Crystal	System	Method	Remark	Isotropic hyperfine parameter a(⁶⁹Ga) [MHz]	b(⁶⁹Ga) (axial hf term, A∥ = a + 2b) [MHz]
gallium nitride	nitrogen interstitial (N_{i}), charge 0, spin 1/2, about Cs symmetry, nucleus: Ga with 4 N at 1.89 to 1.94 Å, 2.63 Å from the atom with the most spin, mean of 2 alike	r2SCAN on HSE06 geometries	the isotropic part lacks core polarization; in a test radical the isotropic part was over 25% off the all-electron value	211	21.9